Computed values

We ran MACE-MPA-0 (machine-learned potential) on MnAuCuAl (space group F-43m) and found that its bulk modulus B is 125 GPa. We ran GGA-PBEsol on KAg3ZrSe4 (space group P-43m) and found that its bulk modulus B is 35 GPa. When BaMgZn2Ga2 (space group P-3m1) is calculated with GGA-PBEsol, the bulk modulus B is 52 GPa. When Sc₆AgTe₂ (space group P-62m) is calculated with PET-OMat-S (machine-learned potential), the bulk modulus B is 70 GPa. When Na₄Ag₂SbBi (space group Amm2) is calculated with GGA-PBEsol, the bulk modulus B is 26 GPa. We ran r²SCAN on Cr₄Ru₈Be₃Sn (space group Pm-3m) and found that its bulk modulus B is 237 GPa. When Ti12FeCo3 (space group C2/m) is calculated with EAM (force field), the bulk modulus B is 121 GPa. When In₁₀N₂AsP₅Sb₂ (space group Pm) is calculated with PET-OMAD-S (machine-learned potential), the bulk modulus B is 62 GPa. When Ca2Pd3Si (space group R-3m) is calculated with HSE, the bulk modulus B is 97 GPa. We ran r²SCAN on La₄Pd₄Zn₃Sn (space group Pm) and found that its bulk modulus B is 79 GPa. We ran GFN1-xTB (tight binding) on ordered Ga₀.₃₇₅Al₀.₆₂₅P₀.₆₂₅As₀.₃₇₅ (space group Cm) and found that its bulk modulus B is 66 GPa. When ordered In₀.₈Al₀.₂P₀.₆Sb₀.₄ (space group I-4m2) is calculated with PET-OMat-S (machine-learned potential), the bulk modulus B is 50 GPa.